- hexagonal Bi2 Y6 Zn1 (P-62m): r²SCAN+rVV10 d_NN(Y–Zn) 2.93 Å, d_NN(Y–Bi) 3.22 Å